Simulation summary

Calculations on copper (Cu) with DFT-PBE yield a density of states within about 0.4 eV of the Fermi level of 0.273 states/eV per atom.
Calculations on In substituting for Sn (3-fold site) in Sn2Si3C2Ge3 in Cm (1 in 6) with DFT (LDA) yield a density of states within about 0.4 eV of the Fermi level of 0.158 states/eV per atom.
With DFT (r2SCAN), we obtain for Si2GeC in P-4m2 a density of states within about 0.4 eV of the Fermi level of 0.141 states/eV per atom.
Calculations on manganese iridium nitride (Mn3IrN) in R-3m with PBE+rVV10L (remark: not the ground state) yield a density of states within about 0.4 eV of the Fermi level of 1.103 states/eV per atom, a spin polarisation near the Fermi level of 21.86 % and a largest spin moment on one atom of 2.822 μB.
With LDA (VWN), we obtain for a phosphorus substitutional on selenium (PSe) (site 2 of 4) in NbW3S4Se4 in P3m1 (25% P substitution) (remark: doubtful: the average over energy may be far from the value at the Fermi level itself, and can even change the other way) a density of states within about 0.4 eV of the Fermi level of 0.226 states/eV per atom.
With DFT-PBEsol, we obtain for Au substituting for Ag (9-fold site) in MgYAg in P31m (1 in 9) a density of states within about 0.4 eV of the Fermi level of 0.836 states/eV per atom.
Calculations on palladium (Pd) with DFT-PBEsol (remark: doubtful) yield a density of states within about 0.4 eV of the Fermi level of 1.651 states/eV per atom.
With DFT (LDA), we obtain for niobium tin sulfide (NbSnS4) in P-3m1 a density of states within about 0.4 eV of the Fermi level of 0.311 states/eV per atom.